First-principles data

1. fluorine-functionalized amorphous HfO2 at a coverage of 6.7 F/nm², MoO2Cl2 adsorbed on a full inhibitor layer of (dimethylamino)trimethylsilane (bound by SiMe3(NMe2) + F* → C2H6N* + SiC3H9F; 2.5 per nm²), less one molecule per cell,, in-plane cell area 1.19 nm²: optB88-vdW//r2SCAN+rVV10 (remark: not checked against measurements; one patch of a glass that a learned potential made; the slab has a lower form) molecular ΔE_ads (negative for binding) -1.29 eV
2. α-cristobalite SiO2(101) with 4.9 NH2 per nm², tetrakis(ethylmethylamido)hafnium adsorbed, 1.63 nm² cell: ωB97M-V//r2SCAN+rVV10 (remark: not checked against measurements; the slab has a lower form; the surface is metastable, as it has a lower form) molecular ΔE_ads (negative for binding) -1.03 eV
3. bare TiN(100) surface, dicarbonyl(cyclopentadienyl)(ethyl)ruthenium adsorbed on a full inhibitor layer of butanethiol (bound by BuSH → C4H9S* + ½ H2; 5.6 per nm²), less one molecule per cell,, in-plane cell area 1.78 nm²: optB88-vdW//r2SCAN+rVV10 (remark: not checked against measurements; its electronic state is in doubt; the reference layer relaxed to a lower form) molecular ΔE_ads (negative for binding) -0.64 eV
4. bare W(110), H2 adsorbed on a full inhibitor layer of HCOOH (bound by HCOOH → CHO2* + ½ H2; 7.4 per nm²), 1.48 nm² cell: rev-vdW-DF2//r2SCAN+rVV10 (remark: r2SCAN+rVV10 missed its lab check on layers' densities and losses) molecular ΔE_ads (negative for binding) -0.09 eV